First-principles data

With B3LYP-D4/C-PCM, we obtain for the Si-N bond-breaking reaction in wet etching of silicon nitride by aqueous F⁻ (cluster model Si(NH$_{2}$)$_{2}$(OH)-N(SiH$_{3}$)$_{2}$) (3 extra explicit H2O, [etchant] = 1 M, associative pathway) (remark: this method missed its lab check; ωB97M-V's Si-N barriers are far below those from measured etch rates) a Gibbs energy rise at 25 °C (between the two points that set ωB97M-V's barrier) of 100.1 kJ/mol.

With B3LYP-D4/C-PCM, we obtain for the acid hydrolysis of the Si–F bond in SiH(SiH$_{3}$)$_{2}$–F (a cluster model of halogen-etched silicon) by H$_{3}$O⁺ in aqueous solution (3 extra explicit H2O, [etchant] = 1 M, associative pathway) (remark: this method missed its lab check; probably too high, as the hydronium must stay beside the bond) a Gibbs energy rise at 25 °C (between the two points that set ωB97M-V's barrier) of 91.2 kJ/mol.

Calculations on the aqueous cleavage of the In-O bond of In(OH)2(H2O)-OIn(OH)2(H2O) (a cluster model of In2O3) by water (3 further explicit waters, in pure water, hydrolysis) with B3LYP-D4/C-PCM (remark: this method missed its lab check; the metal has fewer neighbors than in many solids, so may react far more easily than its film; the metal may hold too few waters; ωB97M-V's barriers on metals are below measured ones; forms with a further bridge, which can be much lower, were left out) yield a Gibbs energy rise at 25 °C (between the two points that set ωB97M-V's barrier) of 35.6 kJ/mol.

Calculations on the aqueous reaction in which F⁻ breaks the Ge-Ge bond of the Ge model cluster GeH$_{2}$(OH)-GeH$_{3}$ (3 extra explicit H2O, [etchant] = 1 M, associative pathway) with B3LYP-D4/C-PCM (remark: this method missed its lab check; ωB97M-V's barriers for Ge and SiGe are far above those from measured etch rates) yield a Gibbs energy rise at 25 °C (between the two points that set ωB97M-V's barrier) of 138.9 kJ/mol.

With B3LYP-D4/C-PCM, we obtain for Si–Ge bond oxidation in Si(GeH$_{3}$)$_{2}$(OH)-GeH$_{3}$ (SiGe model cluster) by aqueous HO$_{2}$⁻ (3 additional explicit water molecules, 1 M etchant, stepwise oxidation) (remark: this method missed its lab check; ωB97M-V's barriers for Ge and SiGe are far above those from measured etch rates) a Gibbs energy rise at 25 °C (between the two points that set ωB97M-V's barrier) of 50.4 kJ/mol.

With B3LYP-D4/C-PCM, we obtain for the aqueous-phase reaction Si(GeH$_{3}$)$_{2}$(OH)-SiH$_{3}$ + HF$_{2}$⁻ (Si–Si cleavage, SiGe cluster model) (3 extra explicit H2O, [etchant] = 1 M, associative pathway) (remark: this method missed its lab check) a Gibbs energy rise at 25 °C (between the two points that set ωB97M-V's barrier) of 100.1 kJ/mol.

With B3LYP-D4/C-PCM, we obtain for the aqueous cleavage of the Ge-H bond of GeH(GeH3)2-H (a cluster model of germanium) by HF2⁻ with NH4⁺ (extra explicit H2O: 3, etchant: 1 mol/L, preassociated, pathway: direct, no adduct) (remark: this method missed its lab check; ωB97M-V's barriers for Ge and SiGe are far above those from measured etch rates) a Gibbs energy rise at 25 °C (between the two points that set ωB97M-V's barrier) of 133.2 kJ/mol.

With B3LYP-D4/C-PCM, we obtain for the aqueous cleavage of the Ti-N bond of TiF3-NH2 (a cluster model of the oxidised surface of a nitride of Ti) by F⁻ (3 further explicit waters, etchant at 1 mol/L, a path on which the metal first binds the new group) (remark: this method missed its lab check; the metal has fewer neighbors than in many solids, so may react far more easily than its film; the metal may hold too few waters; ωB97M-V's barriers on metals are below measured ones) a Gibbs energy rise at 25 °C (between the two points that set ωB97M-V's barrier) of 33.4 kJ/mol.

With B3LYP-D4/C-PCM, we obtain for aqueous-phase Si–N bond breaking by H$_{3}$PO$_{4}$ in silicon nitride modeled by the SiF$_{3}$-N(SiH$_{3}$)$_{2}$ cluster (3 extra explicit H2O, [etchant] = 1 M, associative pathway) (remark: this method missed its lab check; ωB97M-V's Si-N barriers are far below those from measured etch rates) a Gibbs energy rise at 25 °C (between the two points that set ωB97M-V's barrier) of 37.0 kJ/mol.

Calculations on the aqueous reaction between the F⁻ anion and Si(OH)$_{3}$-CH$_{2}$CH$_{2}$SiH$_{3}$ (a cluster analogue of SiC or SiCO) that breaks the Si–C linkage (3 extra explicit H2O, [etchant] = 1 M, associative pathway) with B3LYP-D4/C-PCM (remark: this method missed its lab check) yield a Gibbs energy rise at 25 °C (between the two points that set ωB97M-V's barrier) of 190.4 kJ/mol.

Calculations on the cleavage of the In–O bond by H$_{3}$PO$_{4}$ in water for the In(OH)F(H$_{2}$O)-OIn(OH)$_{2}$(H$_{2}$O) cluster model of In$_{2}$O$_{3}$ (3 additional explicit waters, etchant concentration 1 mol/L, via initial coordination of the entering group to the metal) with B3LYP-D4/C-PCM (remark: this method missed its lab check; the metal has fewer neighbors than in many solids, so may react far more easily than its film; the metal may hold too few waters; ωB97M-V's barriers on metals are below measured ones; forms with a further bridge, which can be much lower, were left out) yield a Gibbs energy rise at 25 °C (between the two points that set ωB97M-V's barrier) of 38.6 kJ/mol.

With B3LYP-D4/C-PCM, we obtain for the attack of HF$_{2}$⁻ on Si(OH)F$_{2}$-CH$_{2}$SiH$_{3}$ (a cluster representing SiC or SiCO) with Si–C cleavage in water (3 extra explicit H2O, [etchant] = 1 M, associative pathway) (remark: this method missed its lab check; B3LYP-D4 and ωB97M-V disagree, so the saddle may be misplaced) a Gibbs energy rise at 25 °C (between the two points that set ωB97M-V's barrier) of 144.1 kJ/mol.

Calculations on the aqueous oxidation of the Si-H bond of Si(NH2)3-H (a cluster model of hydrogen-rich nitride or polysilazane) by HO2⁻ (3 additional explicit water molecules, 1 M etchant, stepwise oxidation) with B3LYP-D4/C-PCM (remark: this method missed its lab check) yield a Gibbs energy rise at 25 °C (between the two points that set ωB97M-V's barrier) of 60.7 kJ/mol.

With B3LYP-D4/C-PCM, we obtain for the aqueous cleavage of the B-O bond of B(OH)2-OSi(OH)3 (a cluster model of borosilicate glass) by HF with H3PO4 (3 further explicit waters, etchant at 1 mol/L, its parts already together, associative path) (remark: this method missed its lab check) a Gibbs energy rise at 25 °C (between the two points that set ωB97M-V's barrier) of 40.1 kJ/mol.

With B3LYP-D4/C-PCM, we obtain for the In-N hydrolysis step in acidic wet etching of InN (modeled by the In(OH)$_{2}$(H$_{2}$O)-NHIn(OH)$_{2}$(H$_{2}$O) cluster) with aqueous H$_{3}$O⁺ (with 3 extra water molecules treated explicitly, 1 mol L⁻¹ etchant, via hydrolysis) (remark: this method missed its lab check; the metal has fewer neighbors than in many solids, so may react far more easily than its film; the metal may hold too few waters; ωB97M-V's barriers on metals are below measured ones; forms with a further bridge, which can be much lower, were left out) a Gibbs energy rise at 25 °C (between the two points that set ωB97M-V's barrier) of 75.2 kJ/mol.

Calculations on neutral Ge–Sn bond hydrolysis in GeF$_{3}$–SnH$_{3}$ (GeSn cluster model) in water (associative mechanism, in pure water, 3 extra water molecules treated explicitly) with B3LYP-D4/C-PCM (remark: this method missed its lab check) yield a Gibbs energy rise at 25 °C (between the two points that set ωB97M-V's barrier) of 193.2 kJ/mol.